Simulation summary

(10-10)-oriented Sc8Te surface (P-62m, No. 189), 21.7 Å film; HSE03; electronic DOS in a window of about ±0.2 eV centered on the Fermi energy 0.873 states/eV per atom
Ag3Au4 (Immm, No. 71); PBEsol; electronic DOS in a window of about ±0.2 eV centered on the Fermi energy 0.243 states/eV per atom; polycrystalline shear modulus in the Voigt-Reuss-Hill approximation 33.12 GPa; Young's modulus (Voigt–Reuss–Hill average) 92.59 GPa; νH 0.398; vL (polycrystal) 3.527 km/s; transverse sound velocity vt of the polycrystalline aggregate 1.453 km/s
(0 0 1)-oriented K3S4W surface (I-43m, No. 217), 7.6 Å film; r²SCAN (remark: doubtful); electronic DOS in a window of about ±0.2 eV centered on the Fermi energy 0.732 states/eV per atom
CoPdPtV (I-4m2, No. 119); r²SCAN (remark: doubtful); electronic DOS in a window of about ±0.2 eV centered on the Fermi energy 0.556 states/eV per atom; mean Fermi velocity ⟨vF⟩ 3.485 10⁵ m/s; spin polarisation in the vicinity of the Fermi level -46.99 %; largest single-site spin moment (m_max) 1.762 μ_B
AlPt2, (100) thin film, about 11 Å thick; HISS; electronic DOS in a window of about ±0.2 eV centered on the Fermi energy 0.246 states/eV per atom
(1 1 0)-oriented Co3Ni2Pt surface (C2/m, No. 12), 9.7 Å film; HSE06; electronic DOS in a window of about ±0.2 eV centered on the Fermi energy 0.286 states/eV per atom; spin polarisation in the vicinity of the Fermi level -8.14 %; largest single-site spin moment (m_max) 2.390 μ_B
In3Ga2Te5 (C2/m); r²SCAN; electronic DOS in a window of about ±0.2 eV centered on the Fermi energy 0.371 states/eV per atom
BaAu2InSn (P4/nmm), (110) surface, 9.8 Å film; HSE06; electronic DOS in a window of about ±0.2 eV centered on the Fermi energy 0.366 states/eV per atom